First-principles data

Compound	System	Method	Remark	Result
dissociation of adsorbed CH$_{3}$CH$_{2}$I into adsorbed CH$_{2}$CH$_{2}$I and H on Cl-precovered Mo(110) (8.9 Cl atoms per nm²)	supercell area of 1.12 nm²	harmonic transition-state theory on r2SCAN+rVV10//rev-vdW-DF2	the same calculation in rev-vdW-DF2 missed its lab check on clean surfaces' barriers; the barrier may be too high, as the path starts above the reactants' lowest state; the layer rearranges into a higher form than its reference, and a lower one may exist	log10 of the forward rate constant in s⁻¹ (200 °C) -4.5; log10 of the forward rate constant in s⁻¹ (300 °C) -1.7; log10 of the forward rate constant in s⁻¹ (400 °C) 0.3; log10 of the reaction probability per collision from the gas (300 °C, if the layer doesn't block it) -15.0
F loss from MoF$_{5}$* to form MoF$_{4}$* and F* on the Si-terminated (112) facet of tetragonal-phase MoSi$_{2}$ already carrying 16.9 Si adatoms per nm²	supercell area of 1.24 nm²	harmonic transition-state theory on RPBE//rev-vdW-DF2	the surface itself rearranges; the layer rearranges into a lower form than its reference; an adsorbed state may be short-lived; a ligand has nearly left the adsorbed molecule; the layer has a lower arrangement that the search missed; counts from the reactant's rearranged layer; no saddle, as the path falls straight to the products; may be too fast, as any rise to the separated fragments isn't counted	log10 of the forward rate constant in s⁻¹ (200 °C) 12.5; log10 of the forward rate constant in s⁻¹ (300 °C) 12.4; log10 of the forward rate constant in s⁻¹ (400 °C) 12.4